monoclinic HfO2 (space group P21/c), Mg on Hf's site next to S on O's site, charge +4, at a 3-fold site of O, C1 symmetry / r2SCAN / interatomic distance d_S–O from the defect S, averaged over 2 adjacent O atoms 1.520 Å / total spin magnetic moment 0 Bohr magnetons